Simulation summary

Within GGA-PBE, a neutral vacancy on the iron sublattice in Co₄Fe [I4/mmm] (Co-rich case, periodic cell with 25 atoms) is found to have an energy of formation of 1.85 eV. Cl substituting for Te (7-fold site) in La7RuPdTe2 [Cm] (16.7% Cl) was studied in GGA-PBE, where its electronic DOS in a window of about ±0.4 eV centered on the Fermi energy equals 1.006 states/eV per atom. Within r²SCAN, a neutral vacancy on the tellurium sublattice (site 1 of 2) in GaIn₂Te₃ [Immm] (30 atoms/cell) is found to have a mean radial shift ⟨Δr⟩ of the defect's first neighbours (negative if inward) of 0.153 Å and a maximum host-atom displacement of 0.289 Å. The (11-20) surface of ZrMoN2 [P-6m2] (8.9 Å film) was studied in GGA-PBEsol, where its surface energy γ equals 1.78 J m-2. A (112̄0) slab of MoAlNb [P3m1] (4.5-Å-thick slab) was studied in r2SCAN+SOC, where its electronic DOS in a window of about ±0.2 eV centered on the Fermi energy equals 1.014 states/eV per atom. A neutral O interstitial in MnP2O6 [P-31m] (27-atom cell) was studied in GGA-PBEsol, where its maximum host-atom displacement equals 0.809 Å. Within rSCAN, a 2D slab of MoSeTe [R3m] (1 monolayer) (remark: doubtful) is found to have a valence band maximum below the vacuum level of 5.73 eV. Within optB88-vdW, ordered Mg₀.₅Cd₀.₅SiAs₂ [I4̄] is found to have a calculated maximum gap around the Fermi energy of 1.092 eV and a calculated gap between the highest occupied and lowest unoccupied levels of 1.092 eV. ordered Mg₀.₅Zn₀.₅In₀.₅Al₁.₅O₄ [Cm] was studied in MACE-MPA-0 (machine-learned potential), where its incompressibility equals 172 GPa. Within LDA, a 2D slab of GeC [P6₃/mmc] (2-layer stack) is found to have an energy of cleavage of 0.20 J m-2. Within MACE-MPA-0 (machine-learned potential), a (100) slab of TaTiSiGe [Pmmn] (5.4-Å-thick slab) is found to have a surface energy γ of 1.89 J m-2. Within AM05, ZrHf₂CN₂ [P3̄m1] is found to have an electronic DOS in a window of about ±0.4 eV centered on the Fermi energy of 0.284 states/eV per atom.